{"formula": "La2InGa", "sg": "P4/mmm", "case": "(110) facet, 10.7 Å thin film", "xc": "r2SCAN+rVV10+SOC", "vacuum work function [eV]": 3.0}
{"formula": "Mg8Pd2Sn3", "sg": "Cmmm", "case": "(100) surface, 4.3 Å film", "xc": "optB86b-vdW", "vacuum work function [eV]": 3.7}